Formula  Symmetry  Case  Method  Remark  γ$_{surf}$ [J/m²]
potassium bismuth oxide (KBiO$_{2}$)  C2/c, no. 15  (100)-oriented surface, 12.8 Å thick film  TPSS  doubtful: it includes the strain energy of another functional's geometry  0.40
Fe-Co-Pt compound Fe$_{5}$Co$_{3}$Pt$_{2}$  P4/mmm, no. 123  (110)-oriented surface, 7.7 Å thick film  SevenNet-l3i5 (machine-learned potential)  -  2.70
Ru-Rh-Co compound RuRhCo  I4mm, no. 107  (100)-oriented surface, 9.2 Å thick film  DFT (PBEsol)  -  2.97
Ti-Au-Al compound TiAuAl  I4mm, no. 107  (110)-oriented surface, 4.1 Å thick film  r2SCAN meta-GGA  -  1.53
YbVO3  Pnma  (001) surface, 5.2 Å film  PET-OMat-S (machine-learned potential)  -  1.56
Rb2PdI6  I4/m  (101) surface, 19.0 Å film  DFT-LDA  doubtful: it includes the strain energy of another functional's geometry  0.16
(100) CdHg$_{4}$S$_{2}$Se$_{3}$ surface  Imm2, no. 44  8.5 Å thick film  DFT (PBEsol)  -  0.23
Sc-Zr-Al compound Sc$_{2}$ZrAl$_{6}$  P6/mmm, no. 191  (10$\bar{1}$0)-oriented surface, 19.9 Å thick film  optB86b-vdW  doubtful: it includes the strain energy of another functional's geometry  1.43